DFT results

The reaction O-SiH2(NHtBu)* + NH2 → O-SiH(NHtBu)* + NH3 (hydrogen abstraction by a radical; following O-H* + SiH2(NHtBu)2 → O-SiH2(NHtBu)* + tBuNH2; the grafted Si is bonded to one O of the surface) on α-cristobalite SiO2(101) slab with 4.9 single Si–OH groups per square nanometer of surface (lateral cell size 1.63 nm²) was studied in rev-vdW-DF2//r²SCAN+rVV10 (remark: not checked against measurements; depends by tenths of an eV on whether the radical is hydrogen-bonded; depends on whether the radical takes a hydrogen bond), where its E_a (from the adsorbed state) equals 0.25 eV, its TS energy relative to isolated reactants equals -0.22 eV, its reverse barrier from the adsorbed products equals 1.34 eV and its effective activation barrier E_eff (maximum height of any state above any preceding state, desorption included) equals 0.62 eV.